Calculated properties

C1 Ge2 [I-4m2] by DFT-PBEsol → average DOS within approximately ±0.4 eV of the Fermi level 0.096 states/eV per atom
Pt1 Ru1 Si4 Ti4 [C2/m] by DFT (LDA) → average DOS within approximately ±0.4 eV of the Fermi level 0.740 states/eV per atom
Pd2 Pt1 Tl1 [C2/m] by HSE12s → average DOS within approximately ±0.4 eV of the Fermi level 0.517 states/eV per atom
Mo2 Nb1 Pt1 Se8 [Pmm2] by HSE06+D3(BJ) → average DOS within approximately ±0.4 eV of the Fermi level 0.377 states/eV per atom
Ta2Nb2NiPd [P4mm] by DFT-PBEsol → average DOS within approximately ±0.4 eV of the Fermi level 0.796 states/eV per atom, mixing energy relative to TaNbPd and TaNbNi in the P4/nmm structure 3.922 meV atom⁻¹
Sc2NbSiO7 [Cm] by DFT-HSE06 (remark: doubtful: a missing or small moment may come from starting with too little spin, or none) → average DOS within approximately ±0.4 eV of the Fermi level 0.175 states/eV per atom
Ge2 Pb1 Si2 Sn3 [C2] by DFT-PBEsol → average DOS within approximately ±0.4 eV of the Fermi level 0.109 states/eV per atom, mixing energy relative to Sn<sub>2</sub>GeSi and Pb<sub>2</sub>GeSi in the I212121 structure 1.243 meV atom⁻¹
Hf1 In6 Mg2 Zr3 [I4mm] by r²SCAN+SOC → average DOS within approximately ±0.4 eV of the Fermi level 0.492 states/eV per atom
Mg2NiPd3Al2 [I4mm] by DFT-HSE06 → average DOS within approximately ±0.4 eV of the Fermi level 0.328 states/eV per atom, highest Gamma-point phonon wavenumber of the calculated cell 320.4 cm^-1, mixing energy relative to MgNi<sub>2</sub>Al and MgPd<sub>2</sub>Al in the P4/mmm structure 11.74 meV atom⁻¹
TaRhAuMn [I-4m2] by optB88-vdW → average DOS within approximately ±0.4 eV of the Fermi level 0.667 states/eV per atom, maximum site-projected spin moment 2.782 μB
Y4Rh4Pb3Si [I4mm] by DFT-r2SCAN → average DOS within approximately ±0.4 eV of the Fermi level 0.692 states/eV per atom, highest Gamma-point phonon wavenumber of the calculated cell 286.7 cm^-1, mixing energy relative to YRhSi and YRhPb in the P4/nmm structure 40.42 meV atom⁻¹
Al3 Mg2 Ni1 [P6<sub>3</sub>/mmc] by TASK → average DOS within approximately ±0.4 eV of the Fermi level 0.262 states/eV per atom
Pt4 S3 Se5 [P3m1], +3% biaxial strain in the (0001) plane by r²SCAN+D3(BJ) → average DOS within approximately ±0.4 eV of the Fermi level 0.230 states/eV per atom, strain energy E<sub>s</sub> 20.40 meV atom⁻¹, mean in-plane stress (negative in compression) 5.469 GPa
Pb2 Si3 Sn3 [Amm2] by DFT-HSE06 → average DOS within approximately ±0.4 eV of the Fermi level 0.090 states/eV per atom
Al2 O3 S5 W2 [P1] by BEEF-vdW → average DOS within approximately ±0.4 eV of the Fermi level 0.310 states/eV per atom
Mg3 P3 W1 [Cmcm] by r²SCAN+rVV10 → average DOS within approximately ±0.4 eV of the Fermi level 0.284 states/eV per atom
Al1 Pd2 Ta1 [P4/mmm] by SCAN+rVV10 → average DOS within approximately ±0.4 eV of the Fermi level 0.554 states/eV per atom
Ag1 Ti1 [P-3m1], 2 + 2 superlattice by DFT-PBEsol → average DOS within approximately ±0.4 eV of the Fermi level 0.908 states/eV per atom, direction-averaged ω<sub>p</sub> 2.990 eV, ω<sub>p</sub> (basal plane) 2.990 eV, intraband plasma frequency ω<sub>p</sub> (E ∥ c) 2.990 eV, product of resistivity and electron mean free path, averaged over directions 15.47 10⁻¹⁶ Ω m², product of resistivity and electron mean free path in the ab plane 15.32 10⁻¹⁶ Ω m²
Co2 Nb1 [Fd-3m] by PBEsol+SOC → average DOS within approximately ±0.4 eV of the Fermi level 1.524 states/eV per atom
Al1 Hf1 Pd2 [P6<sub>3</sub>/mmc] by M06-SX → average DOS within approximately ±0.4 eV of the Fermi level 0.352 states/eV per atom
Ag1 Mg1 Zn4 [P-6] by rVV10 → average DOS within approximately ±0.4 eV of the Fermi level 0.259 states/eV per atom
C2 La1 Rh1 [Amm2] by DFT-PBEsol (remark: doubtful: it relaxed to a cell whose proportions differ from the given one's by over 8%) → average DOS within approximately ±0.4 eV of the Fermi level 0.226 states/eV per atom, highest Gamma-point phonon wavenumber of the calculated cell 1404 cm^-1
Ag4CuAu3Bi4 [I-42m], on the lattice of Ag4CuAu3Sb4 by DFT-HSE06 → average DOS within approximately ±0.4 eV of the Fermi level 0.255 states/eV per atom
Mg4PtAu3Ga2 [C2] by r²SCAN+rVV10 → average DOS within approximately ±0.4 eV of the Fermi level 0.310 states/eV per atom